Computed values

| Compound | Space group | System | Theory | Calculated VBM–CBM gap [eV] | experimental value |
|---|---|---|---|---|---|
| tetragonal MgPbS$_{2}$ | P$\bar{4}$m2, no. 115 | - | HSE06@PBE | 1.51 | - |
| monoclinic W$_{4}$SeS$_{7}$ | Cm, no. 8 | - | GFN1-xTB (tight binding) | 1.73 | - |
| WMoTe4 | - | sheet | HSE06@PBE | 1.55 | - |
| dhcp Al | P63/mmc | +2.25% shear strain between [1-100] and [11-20] | DFT (PBE) | 0.00 | unstrained Al (Fm-3m): band gap 0 eV (a metal, no gap) |